We ran r2SCAN on HSE06 geometries on Ca on Al's site next to interstitial H in alpha-Al2O3 in R-3c (charge +2, spin 1, about C1 symmetry, nucleus: Ca with 6 O at 2.08 to 2.42 Å, part of the defect, 4.11 Å from the atom with the most spin) (remark: the isotropic part lacks core polarization) and found that its ⁴³Ca Fermi contact coupling is -13.1 MHz and its anisotropic ⁴³Ca hyperfine constant b (A∥ = a + 2b) is -1.60 MHz.
When the vacancy–Ca complex (V$_\text{O}$–Ca$_\text{Y}$) in cubic yttria (charge 0, spin 1/2, on the Y site with 6 O at a mean 2.28 Å, about C1 symmetry, nucleus: Ca with 5 O at 2.27 to 2.36 Å, part of the defect, 4.22 Å from the atom with the most spin) is calculated with DD-PBE0 on HSE06 geometries (remark: the isotropic part lacks core polarization), the ⁴³Ca Fermi contact coupling is -20.4 MHz and the anisotropic ⁴³Ca hyperfine constant b (A∥ = a + 2b) is -2.36 MHz.
We ran r2SCAN on HSE06 geometries on the Ca–B complex (Ca$_\text{Al}$–B$_\text{Al}$) in wurtzite aluminum nitride in P6$_{3}$mc (charge 0, spin 1/2, about Cs symmetry, nucleus: Ca with 4 N at 2.19 to 2.26 Å, part of the defect, 3.0 Å from the atom with the most spin) (remark: the isotropic part lacks core polarization) and found that its ⁴³Ca Fermi contact coupling is 0.34 MHz and its anisotropic ⁴³Ca hyperfine constant b (A∥ = a + 2b) is -0.27 MHz.
When the N–Ca complex (N$_\text{O}$–Ca$_\text{Hf}$) in baddeleyite-type hafnia (charge 0, spin 1/2, on the O site with 3 Hf at a mean 2.08 Å, about C1 symmetry, nucleus: Ca with 6 O at 2.18 to 2.38 Å and 1 N at 2.43 Å, part of the defect, 2.43 Å from the atom with the most spin) is calculated with PBEsol on HSE06 geometries (remark: the isotropic part lacks core polarization), the ⁴³Ca Fermi contact coupling is -0.92 MHz and the anisotropic ⁴³Ca hyperfine constant b (A∥ = a + 2b) is -1.61 MHz.